Calculations on an O atom (bonded to 2 In, 1 Ga and 1 Zn; 3.24 Å from the defect) at an O vacancy (charge 0; the missing O was bonded to 2 In and 1 Ga; nearest metals In at 1.7 Å, In at 1.8 Å, Ga at 2.2 Å, Ga at 2.9 Å and In at 3.4 Å) in low-density amorphous InGaZnO4 (5.24 g/cm³) with r²SCAN (remark: not checked against measurements; a learned potential made the glass; with the core hole its sign may differ) yield an initial-state O 1s core-level shift (CLS) from the mean O binding energy in the defect-free film of -0.64 eV and a defect-induced initial-state shift in the O 1s binding energy of the same atom of -0.39 eV. With r²SCAN, we obtain for an O atom (bonded to 3 In; 3.87 Å from the defect) at interstitial H (charge +1; as a hydroxyl; nearest metals In at 2.9 Å, In at 2.9 Å, In at 2.9 Å, In at 3.1 Å and In at 3.1 Å) in In2O3 (amorphous) (remark: not checked against measurements; a learned potential made the glass; without the cell's charged background, about 0.2 eV higher per unit of positive charge; with the core hole its sign may differ) an initial-state O 1s core-level shift (CLS) from the mean O binding energy in the defect-free film of -0.38 eV and a defect-induced initial-state shift in the O 1s binding energy of the same atom of 0.08 eV. Calculations on an O atom (bonded to 3 In and 1 Zn; 3.51 Å from the defect) at interstitial H (charge -1; as a hydroxyl; nearest metals Zn at 2.3 Å, In at 2.5 Å, In at 2.6 Å, In at 2.8 Å and In at 2.8 Å) in amorphous In-Zn mixed oxide with a molar In-to-Zn ratio of 1:1 with r²SCAN (remark: not checked against measurements; a learned potential made the glass; metals trap two of the electrons, and in HSE06 such forms are almost never as stable as charge +1; includes a lasting rearrangement of the glass; without the cell's charged background, about 0.2 eV higher per unit of positive charge; with the core hole its sign may differ) yield an initial-state O 1s core-level shift (CLS) from the mean O binding energy in the defect-free film of 0.04 eV and a defect-induced initial-state shift in the O 1s binding energy of the same atom of -0.07 eV. With r²SCAN, we obtain for an O atom (bonded to 1 In and 3 Zn; 3.17 Å from the defect) at an O vacancy holding one H (charge -1; as H on metal; the missing O was bonded to 2 In and 2 Zn; nearest metals Zn at 2.0 Å, In at 2.1 Å, In at 2.3 Å, Zn at 2.4 Å and Ga at 2.7 Å) in amorphous In-Ga-Zn oxide (In:Ga:Zn = 2:1:2) (remark: not checked against measurements; a learned potential made the glass; it may ionize in a larger cell; metals trap two of the electrons, and in HSE06 such forms are almost never as stable as charge +1; without the cell's charged background, about 0.2 eV higher per unit of positive charge; with the core hole its sign may differ) an initial-state O 1s core-level shift (CLS) from the mean O binding energy in the defect-free film of -0.13 eV and a defect-induced initial-state shift in the O 1s binding energy of the same atom of -0.01 eV. Calculations on an O atom (bonded to 2 Ga and 1 Zn; 2.33 Å from the defect) at interstitial H (charge -1; as H on metal; nearest metals Ga at 1.5 Å, Zn at 2.6 Å, Ga at 3.0 Å, Ga at 3.0 Å and Ga at 3.1 Å) in amorphous indium gallium zinc oxide with an atomic ratio of In:Ga:Zn = 1:3:2 with r²SCAN (remark: not checked against measurements; a learned potential made the glass; usually not the lowest form at this charge; without the cell's charged background, about 0.2 eV higher per unit of positive charge; with the core hole its sign may differ) yield an initial-state O 1s core-level shift (CLS) from the mean O binding energy in the defect-free film of -0.22 eV and a defect-induced initial-state shift in the O 1s binding energy of the same atom of -0.44 eV. Calculations on an O atom (bonded to 1 In and 3 Zn; 3.20 Å from the defect) at an O vacancy (charge 0; the missing O was bonded to 2 In and 2 Zn; nearest metals Zn at 1.6 Å, Zn at 1.8 Å, In at 1.9 Å, In at 2.8 Å and Zn at 2.9 Å) in amorphous In-Zn mixed oxide with a molar In-to-Zn ratio of 1:3 with r²SCAN (remark: not checked against measurements; a learned potential made the glass; with the core hole its sign may differ) yield an initial-state O 1s core-level shift (CLS) from the mean O binding energy in the defect-free film of 0.24 eV and a defect-induced initial-state shift in the O 1s binding energy of the same atom of 0.13 eV. Calculations on an O atom (bonded to 2 In and 2 Ga; 2.62 Å from the defect) at an O vacancy holding one H (charge -1; as H on metal; the missing O was bonded to 2 In and 2 Ga; nearest metals Ga at 1.8 Å, Ga at 2.2 Å, In at 2.3 Å, In at 2.3 Å and Ga at 3.4 Å) in amorphous In-Ga-Zn oxide (In:Ga:Zn = 4:1:1) with r²SCAN (remark: not checked against measurements; a learned potential made the glass; the structure isn't a minimum in HSE06; it may ionize in a larger cell; metals trap two of the electrons, and in HSE06 such forms are almost never as stable as charge +1; without the cell's charged background, about 0.2 eV higher per unit of positive charge; with the core hole its sign may differ) yield an initial-state O 1s core-level shift (CLS) from the mean O binding energy in the defect-free film of 0.40 eV and a defect-induced initial-state shift in the O 1s binding energy of the same atom of 0.00 eV. With r²SCAN, we obtain for an O atom (bonded to 3 Ga; 1.55 Å from the defect) at interstitial H (charge +1; as a hydroxyl; nearest metals In at 2.4 Å, Ga at 2.5 Å, Ga at 2.6 Å, Ga at 2.8 Å and Ga at 3.0 Å) in amorphous In-Ga-Zn oxide (In:Ga:Zn = 1:4:1) (remark: not checked against measurements; a learned potential made the glass; without the cell's charged background, about 0.2 eV higher per unit of positive charge; with the core hole its sign may differ) an initial-state O 1s core-level shift (CLS) from the mean O binding energy in the defect-free film of -0.21 eV and a defect-induced initial-state shift in the O 1s binding energy of the same atom of 0.32 eV. Calculations on an O atom (bonded to 4 In; to 3 In without the defect; 3.02 Å from the defect) at an O vacancy (charge 0; the missing O was bonded to 2 In and 1 Ga; nearest metals In at 1.6 Å, In at 1.8 Å, In at 2.7 Å, Ga at 2.8 Å and Ga at 3.4 Å) in amorphous indium gallium zinc oxide with an atomic ratio of In:Ga:Zn = 2:1:1 with r²SCAN (remark: not checked against measurements; a learned potential made the glass; with the core hole its sign may differ) yield an initial-state O 1s core-level shift (CLS) from the mean O binding energy in the defect-free film of -0.01 eV and a defect-induced initial-state shift in the O 1s binding energy of the same atom of 0.48 eV. With r²SCAN, we obtain for an O atom (bonded to 1 Ga and 2 Zn; 3.55 Å from the defect) at interstitial H (charge +1; as a hydroxyl; nearest metals Zn at 2.4 Å, In at 2.6 Å, In at 2.6 Å, Ga at 2.9 Å and Ga at 3.0 Å) in amorphous In-Ga-Zn oxide (In:Ga:Zn = 1:2:1) (remark: not checked against measurements; a learned potential made the glass; without the cell's charged background, about 0.2 eV higher per unit of positive charge; with the core hole its sign may differ) an initial-state O 1s core-level shift (CLS) from the mean O binding energy in the defect-free film of -0.06 eV and a defect-induced initial-state shift in the O 1s binding energy of the same atom of 0.19 eV. With r²SCAN, we obtain for an O atom (bonded to 1 In and 3 Zn; 3.03 Å from the defect) at interstitial H (charge -1; as a hydroxyl; nearest metals In at 2.3 Å, Zn at 2.4 Å, Zn at 2.5 Å, Zn at 2.5 Å and Zn at 2.6 Å) in amorphous In-Zn mixed oxide with a molar In-to-Zn ratio of 1:5 (remark: not checked against measurements; a learned potential made the glass; metals trap two of the electrons, and in HSE06 such forms are almost never as stable as charge +1; without the cell's charged background, about 0.2 eV higher per unit of positive charge; with the core hole its sign may differ) an initial-state O 1s core-level shift (CLS) from the mean O binding energy in the defect-free film of 0.40 eV and a defect-induced initial-state shift in the O 1s binding energy of the same atom of 0.15 eV. Calculations on an O atom (bonded to 2 Ga and 1 Zn; 3.93 Å from the defect) at interstitial H (charge +1; as a hydroxyl; nearest metals Zn at 2.4 Å, Zn at 2.5 Å, Zn at 2.5 Å, Zn at 2.6 Å and Ga at 2.8 Å) in amorphous indium gallium zinc oxide with an atomic ratio of In:Ga:Zn = 1:3:6 with r²SCAN (remark: not checked against measurements; a learned potential made the glass; without the cell's charged background, about 0.2 eV higher per unit of positive charge; with the core hole its sign may differ) yield an initial-state O 1s core-level shift (CLS) from the mean O binding energy in the defect-free film of 0.06 eV and a defect-induced initial-state shift in the O 1s binding energy of the same atom of 0.02 eV. With r²SCAN, we obtain for an O atom (neighbours Ga at 1.86 Å (which has 4 O), In at 2.12 Å (5 O), In at 2.28 Å (6 O), In at 2.47 Å (5 O); 2.33 Å from the defect) at interstitial H (charge -1; as H on metal; nearest metals In at 1.9 Å, Zn at 1.9 Å, Zn at 2.4 Å, In at 2.5 Å and Ga at 3.2 Å) in amorphous indium gallium zinc oxide with an atomic ratio of In:Ga:Zn = 5:1:6 (remark: not checked against measurements; a learned potential made the glass; usually not the lowest form at this charge; without the cell's charged background, about 0.2 eV higher per unit of positive charge; with the core hole its sign may differ) an initial-state O 1s core-level shift (CLS) from the mean O binding energy in the defect-free film of 0.17 eV and a defect-induced initial-state shift in the O 1s binding energy of the same atom of -0.45 eV. With r²SCAN, we obtain for an O atom (bonded to 3 Ga; 3.54 Å from the defect) at interstitial H (charge +1; as a hydroxyl; nearest metals Ga at 2.3 Å, Ga at 2.6 Å, Ga at 2.6 Å, Ga at 2.7 Å and Ga at 2.9 Å) in amorphous In-Ga oxide (In:Ga = 1:5) (remark: not checked against measurements; a learned potential made the glass; without the cell's charged background, about 0.2 eV higher per unit of positive charge; with the core hole its sign may differ) an initial-state O 1s core-level shift (CLS) from the mean O binding energy in the defect-free film of 0.50 eV and a defect-induced initial-state shift in the O 1s binding energy of the same atom of 0.58 eV. Calculations on an O atom (neighbours Ga at 1.80 Å (which has 4 O), Ga at 1.87 Å (4 O), Ga at 1.93 Å (4 O); 2.11 Å from the defect) at an O vacancy holding one H (charge -1; as H on metal; the missing O was bonded to 3 Ga; nearest metals Ga at 1.6 Å, Ga at 1.9 Å, Ga at 2.4 Å, Ga at 3.2 Å and Ga at 3.5 Å) in Ga2O3 (amorphous) with r²SCAN (remark: not checked against measurements; a learned potential made the glass; metals trap two of the electrons, and in HSE06 such forms are almost never as stable as charge +1; without the cell's charged background, about 0.2 eV higher per unit of positive charge; with the core hole its sign may differ) yield an initial-state O 1s core-level shift (CLS) from the mean O binding energy in the defect-free film of 0.08 eV and a defect-induced initial-state shift in the O 1s binding energy of the same atom of 0.71 eV.